C2H12N2O16S3U2 (No. 1) by r2SCAN+rVV10 shifted to the HSE06 gap => long-wavelength refractive index 1.68, ε_∞ 2.82, refractive index at a wavelength of 589 nm 1.70, birefringence Δn at long wavelengths 0.047, double refraction for 589 nm light 0.044, Abbe coefficient 37
NaBi6O20As4 (No. 2) by r²SCAN => computed total gap width in the non-metallic spin channel 4.00 eV